Calculated properties

At the GAM level, Al$_9$Ni$_4$Pt$_2$ (R3, rhombohedral) shows a formation energy of -0.37 eV per atom. At the PET-OMat-S (machine-learned potential) level, Ti$_4$Co$_3$IrGe$_4$ (Pm, monoclinic) shows a volume of 14.3 Å³ per atom. At the DFT-PBEsol level, a neutral Mo-site vacancy (V$_{Mo}$) (site 5 of 7) in Nb$_3$Mo$_{13}$ (Amm2, orthorhombic) (in the molybdenum-rich limit, using a cell of 32 atoms) shows a formation energy of 3.36 eV. At the DFT (LDA) level, Mg$_2$Cd$_2$S$_3$Se (Pmmm, orthorhombic) shows a density of states within about 0.4 eV of the Fermi level of 0.143 states/eV per atom, a shear modulus (Hill average) of 45.87 GPa, a Young's modulus (Hill average) of 116.4 GPa, a highest zone-centre vibration of the computed cell of 279.9 cm⁻¹, a Poisson's ratio (Hill average) of 0.269 and a longitudinal speed of sound in a polycrystal of 5.452 km/s. According to DFT-HSE06, the Pd$_2$Sn(10$\bar{1}$0) surface (P$\bar{6}$2m, hexagonal) (6.4 Å slab) has a work function of 4.59 eV. At the DFT-HSE06 level, a neutral Ca vacancy in CaMgTi2O6 (R3) (40-atom cell) shows a mean outward shift of the defect site's first shell of neighbours of 0.133 Å and a largest shift of a host atom of 0.369 Å. According to SOGGA, RuRh$_2$NiAl$_4$ (Amm2, orthorhombic) has a calculated band gap of 0.00 eV. According to DFT-HSE06, the (100) surface of SrIr2Si2 (I4/mmm) (8.2 Å film) has a calculated band gap of 0.00 eV. At the PET-MAD-S 1.6 (machine-learned potential) level, SnGe3 (Pmm2) shows a formation energy of 0.06 eV per atom. According to DFT-PBEsol, Cd$_4$MgS$_3$Te$_2$ (Cm, monoclinic) has a calculated band gap of 0.72 eV. At the HISS level, the MgTl$_2$Cl$_4$(001) surface (C2/m, monoclinic) (15.1 Å slab) shows an electron affinity of 2.38 eV. At the r²SCAN+SOC level, a neutral La-site vacancy (V$_{La}$) in LaAg$_5$ (F$\bar{4}$3m, cubic) (24-atom host supercell) shows a density of states within about 0.4 eV of the Fermi level of 0.469 states/eV per atom. At the mTASK level, a neutral Na-on-K antisite in KNa2 (P63/mmc) (36-atom cell) shows a density of states within about 0.4 eV of the Fermi level of 0.477 states/eV per atom. According to rev-vdW-DF2, ZrTi$_3$Se$_{12}$ (Cm, monoclinic) has a formation energy of -0.91 eV per atom. According to PBEsol+SOC, cobalt substituting for nickel in BaNiO3 (P6_3mc) (1 in 6) has a calculated widest gap near the Fermi level of 0.690 eV and a calculated gap between filled and empty levels of 0.000 eV. At the r²SCAN+rVV10 level, CoAg$_2$Al$_2$ (I4mm, tetragonal) shows a density of states within about 0.4 eV of the Fermi level of 0.375 states/eV per atom, a spin polarisation near the Fermi level of -21.28 % and a largest spin moment on one atom of 1.232 μB.